formula  space group  system  theory  remark  result
anatase TiO2  I41/amd  interstitial Ni  HSE06  -  shortest Ni–O bond length, q = +4 1.83 angstrom; shortest Ni–O bond length, q = +3 1.78 angstrom; shortest Ni–O bond length, q = +2 1.95 angstrom; shortest Ni–O bond length, q = +1 1.98 angstrom
cubic strontium titanate  Pm-3m  Ni-for-Sr substitution  DD-RSH-CAM  -  shortest Ni–O bond length, q = -2 2.04 angstrom; Ni dopant offset from the lattice site at q = -2 1.37 angstrom
magnesium oxide  -  Ni-for-Mg substitution  DD-RSH-CAM  -  shortest Ni–O bond length, q = -1 2.17 angstrom; Ni dopant offset from the lattice site at q = -1 0.00 angstrom
tetragonal barium titanate  -  Ni-for-Ba substitution  DD-RSH-CAM  the perfect host is probably unstable at 0 K  shortest Ni–O bond length, q = +1 1.83 angstrom; Ni dopant offset from the lattice site at q = +1 1.46 angstrom; shortest Ni–O bond length, q = 0 1.97 angstrom; Ni dopant offset from the lattice site at q = 0 1.24 angstrom; shortest Ni–O bond length, q = -2 1.96 angstrom; Ni dopant offset from the lattice site at q = -2 1.24 angstrom